DFT results

formula & symmetry & theory & result \\
\hline
KIn2Sn2Cl7 & Imm2 & r2SCAN+rVV10 shifted to the HSE06 gap & refractive index n (λ → ∞) 2.15; electronic dielectric constant 4.64; RI at 589 nm 2.39; optical birefringence (λ → ∞) 0.052; optical birefringence at 589 nm 0.061; lowest photon energy with direct absorption coefficient α_dir ≥ 1 μm⁻¹ 2.45 eV \\
Na16Ba6N & Im-3m & r2SCAN & bulk elastic modulus 9 GPa \\
Ta4RhC2 & Cmcm & r2SCAN & average imaginary part of the interband relative permittivity (800–2500 nm) 45 \\
YMg8Ni4 & I4/mmm & r2SCAN & elastic shear modulus 31.3 GPa; E-modulus 81.7 GPa; Poisson's coefficient ν 0.31; D_calc 3.81 g/cm^3; bulk modulus 70.4 GPa; universal elastic anisotropy index 1.5 \\